Computed values

With r²SCAN+rVV10, we obtain for the etch step (*O)SiF3 + Cl2(g) → *OCl + SiClF3(g) (Cl2 breaking the last Si-O back bond; once the site has reacted with 3 HF) on bare (0001) surface of α-quartz SiO2, capped by siloxane (Si–O–Si) bridges (computational cell spanning 1.44 nm² in the surface plane) (remark: not checked against measurements) a reactant adsorption energy (negative if bound) of -0.23 eV, a reaction energy from separated reactants to separated products of 1.34 eV, an energy of reaction from infinitely separated reactants to surface-bound products prior to desorption of 1.09 eV and an energy required to desorb the volatile reaction product of 0.25 eV.
With HSE06-D3(BJ)//r²SCAN+rVV10, we obtain for the etch step CCl4(g) → CCl3 (on 1 Si) + Cl (on 1 Si) (CCl4 breaking its C-Cl bond) on Si(111)-(2×2) adatom and rest-atom structure, clean (simulation cell with a 1.54 nm² cross-section parallel to the surface) (remark: not checked against measurements) an adsorption energy before reaction (negative if bound) of -0.71 eV and a product energy with respect to the separated reactants of -3.88 eV.
With rev-vdW-DF2//r²SCAN+rVV10, we obtain for the reaction PH2C(CH3)3(g) → PHC(CH3)3* + H* (dissociative adsorption; PHC(CH3)3 goes to the Ge rest atom and H to the Ge adatom) at an adatom and the nearest rest atom (bare Ge and bare Ge) on clean (111) surface of germanium in its 2×2 adatom reconstruction (cell cross-section 1.66 nm² parallel to the surface) (remark: not checked against measurements) an adsorption energy before reaction (negative if bound) of -0.61 eV and an E_rxn (product vs. separated reactants) of -0.73 eV.
Calculations on the reaction N-H* + Ti(C5Me5)(OMe)3 → N-Ti(C5Me5)(OMe)2* + MeOH (first ligand exchange) on β-Si3N4(0001) surface with 6.0 NH2/nm² and 6.0 NH/nm² (calculated in a cell of 1.50 square nanometers) with HSE06-D3(BJ)//r²SCAN+rVV10 (remark: not checked against measurements) yield a reactant adsorption energy (negative if bound) of -0.99 eV, a reaction energy from separated reactants to separated products of -0.07 eV, a net energy change for adsorption plus surface reaction, starting from separated reactants and excluding product desorption of -0.55 eV and an energy cost of releasing the product molecule from the surface into the gas phase of 0.48 eV.
Calculations on the ligand transfer F* + CH3COCl → Cl* + CH3COF, which hands Cl to a top Ga atom (originally bonded to 3 F and 2 O) on β-Ga2O3(010) slab with a fluorinated surface holding 11.6 F per nm² (simulation cell with a 1.37 nm² cross-section parallel to the surface) with r²SCAN+rVV10 (remark: not checked against measurements; the surface is metastable, as it has a lower form) yield an adsorption energy before reaction (negative if bound) of -1.20 eV.
Calculations on the reaction O-BCl2* + H2O → O-BCl(OH)* + HCl (co-reactant's ligand exchange; following O-H* + BCl3 → O-BCl2* + HCl; the grafted B is bonded to two O of the surface) on hydroxylated monoclinic HfO2(-111), with 2.3 terminal OH and 2.3 bridging OH per nm² (calculated in a cell of 1.31 square nanometers) with rev-vdW-DF2//r²SCAN+rVV10 (remark: not checked against measurements; the reference surface relaxed to a lower form) yield a reactant adsorption energy (negative if bound) of -1.15 eV and an energy of the separated products relative to the separated reactants for the best site identified of -0.24 eV.
With r²SCAN+rVV10, we obtain for the reaction O-H* + Ge(OEt)4 → O-Ge(OEt)3* + EtOH (first ligand exchange) on hydroxylated α-Al2O3(0001) surface bearing 15.3 bridging OH per nm² (calculated in a cell of 1.37 square nanometers) (remark: not checked against measurements) a reactant adsorption energy (negative if bound) of -1.31 eV, a reaction energy from separated reactants to separated products of -0.75 eV, an energy of the separated products relative to the separated reactants for the best site identified of -1.02 eV, a net energy change for adsorption plus surface reaction, starting from separated reactants and excluding product desorption of -1.62 eV and an energy cost of releasing the product molecule from the surface into the gas phase of 0.87 eV.
Calculations on the etch step H(g) → H (on its neighbour C), with the surface's C-C parted (the first reaction of H• near the C-C back bond of (*C)2(*CH)CH) on dimerized diamond(100)-(2×1) surface with a full monolayer of H, one per dimer atom (simulation cell with a 1.01 nm² cross-section parallel to the surface) with RPBE//r²SCAN+rVV10 (remark: not checked against measurements) yield an adsorption energy before reaction (negative if bound) of 0.09 eV and a product energy with respect to the separated reactants of 0.83 eV.
With HSE06-D3(BJ)//r²SCAN+rVV10, we obtain for the etch step *ZnF2 + HF(g) → *ZnF2-F + H (on 1 O), where F is shared with Zn and Zn (HF splitting its H-F bond) on fluorinated wz-ZnO(0001), 5.6 bridging F/nm² (computational cell spanning 1.08 nm² in the surface plane) (remark: not checked against measurements; the polar slab has an unscreened field) a reactant adsorption energy (negative if bound) of -0.95 eV and an energy of reaction (infinitely separated reactants to product) of -0.82 eV.
With r²SCAN+rVV10, we obtain for the ligand transfer F* + BBr3 → Br* + BFBr2, which hands Br to a top Ga atom (originally bonded to 5 F) on 5-coordinated surface site of GaF3 (01-12) (simulation cell with a 2.01 nm² cross-section parallel to the surface) (remark: not checked against measurements) an adsorption energy before reaction (negative if bound) of -1.30 eV, a reaction energy from the separated reactants to the separated products of -0.89 eV, an energy change from the separated reactants to the products as adsorbed, desorption not included of -1.29 eV and a reaction energy of the product desorption step of 0.40 eV.
Calculations on the ligand transfer F* + B(OCH3)3 → OCH3* + BF(OCH3)2, which hands OCH3 to a top La atom (originally bonded to 9 F) on LaF3(0001) surface (simulation cell with a 1.33 nm² cross-section parallel to the surface) with r²SCAN+rVV10 (remark: not checked against measurements) yield an adsorption energy before reaction (negative if bound) of -1.22 eV and an energy change from the separated reactants to the products as adsorbed, desorption not included of -0.76 eV.
With rev-vdW-DF2//r²SCAN+rVV10, we obtain for the etch step (*N)(*O)2Si(OH) + H2O(g) → (*O)2Si(OH)2 + *NH (H2O breaking the Si-N back bond, with a neighbouring group of the surface as the proton's relay) on a-Si2N2O with coverages of 1.7 nm⁻² for NH2, 3.4 nm⁻² for OH and 3.4 nm⁻² for NH (initial coordination shell of the reacting Si: 3 O at 1.62, 1.63 and 1.63 Å plus 1 N at 1.71 Å, scissile bond 1.71 Å, supercell area 1.18 nm²) (remark: not checked against measurements; one patch of a glass that a learned potential made; one site of one small amorphous model; the surface is metastable, as it has a lower form) a reactant adsorption energy (negative if bound) of -0.95 eV.
Calculations on the reaction N2H4 → NHNH2* + H* (dissociative adsorption) on GaAs(110) clean surface (cell cross-section 1.35 nm² parallel to the surface) with ωB97M-V//r²SCAN+rVV10 (remark: not checked against measurements) yield an adsorption energy before reaction (negative if bound) of -1.41 eV and an E_rxn (product vs. separated reactants) of -0.51 eV.
With RPBE//r²SCAN+rVV10, we obtain for the ligand transfer O* + MoF6 → O-MoF5* + F*, which hands F to a top Ti atom (originally bonded to 5 O) on bare anatase TiO2(101) (1.55 nm² cell) (remark: not checked against measurements) an adsorption energy before reaction (negative if bound) of 0.30 eV and a product energy with respect to the separated reactants of -0.63 eV.
Calculations on the reaction SiHMe3 → SiMe3* + H* (dissociative adsorption) on adsorbate-free Al(111) (cell cross-section 1.10 nm² parallel to the surface) with r²SCAN+rVV10 (remark: not checked against measurements) yield an adsorption energy before reaction (negative if bound) of -0.39 eV and an E_rxn (product vs. separated reactants) of 0.08 eV.
With RPBE//r²SCAN+rVV10, we obtain for the reaction O-H* + ZnMe2 → O-ZnMe* + CH4 (first ligand exchange) on OH-functionalized amorphous InGaZnO4 (6.9 groups/nm²) (calculated in a cell of 1.16 square nanometers) (remark: not checked against measurements; one patch of a glass that a learned potential made) a reactant adsorption energy (negative if bound) of 0.26 eV, a reaction energy from separated reactants to separated products of -0.85 eV, an energy of the separated products relative to the separated reactants for the best site identified of -1.09 eV, a net energy change for adsorption plus surface reaction, starting from separated reactants and excluding product desorption of -0.59 eV and an energy cost of releasing the product molecule from the surface into the gas phase of -0.26 eV.